First-principles data

At the r2SCAN+rVV10 with HSE06 band edges level, P63/mmc C(0001) on P4/nmm LaSF(001) (remark: this method failed a lab check: a barrier's change between two metals on one substrate) shows a ΦBn of 0.15 eV and a ΦBp of 2.20 eV.